r2SCAN meta-GGA run on Ni₈Al₂P (space group I4/mmm), (001) surface, no spin finished: E_surf = 2.1 J/m²